DFT results

compound; space group; system; theory; remark; result
Cr2GaC; R-3m; (11-20) surface, 5.7 Å film; HSE06; doubtful: it includes the strain energy of another functional's geometry; surface energy σ 1.7 J/m^2
Ni2Ge; P63/mmc; germanium-site manganese, Mn doping level: 8.33%; PBEsol; -; "electronic DOS in a window of about ±0.4 eV centered on the Fermi energy 0.588 states/eV per atom; spin polarisation near the Fermi level 0.59 %; total spin moment per cell 4.629 Bohr magnetons; max. atomic spin moment ms 3.402 Bohr magnetons"
YAgSeTe; Cmm2; neutral selenium self-interstitial, 32-atom cell, μi = μi(pure element); PBEsol; -; formation energy 0.4 eV
Au8AgZn6; -; thin (0001)-oriented layer, slab thickness of about 11 Å, surface indexed in the ordered cell; r2SCAN; doubtful: the k-mesh, or the interpolation on it, may be too coarse; vacuum work function 4.6 eV
TiCo6P4; P-6m2; S substituting for P (6-fold site), 1 in 12; vdW-DF2; -; electronic DOS in a window of about ±0.4 eV centered on the Fermi energy 0.859 states/eV per atom
β-ZnMoO4; -; zinc-site rhodium, 1-in-4 replacement; AM05; doubtful: the moment doesn't fit the electron count, so bands are partly filled on this k-mesh; "total spin moment per cell 0.717 Bohr magnetons; max. atomic spin moment ms 0.240 Bohr magnetons"
Sc3AsTe; P21/m; (100) face, 6.4-Å-thick slab; PBEsol; -; electronic DOS in a window of about ±0.2 eV centered on the Fermi energy 1.342 states/eV per atom
Sc9ZrAl2; P4/mmm; -; LDA; -; electronic DOS in a window of about ±0.4 eV centered on the Fermi energy 1.341 states/eV per atom